r²SCAN run on Mn2ZnN [Cmcm], (110) surface, slab: large finished: H adsorption energy (r2SCAN) = -0.28 eV, N adsorption energy (r2SCAN) = 0.31 eV, difference in adsorption energies (H minus N) at the r²SCAN level = -0.60 eV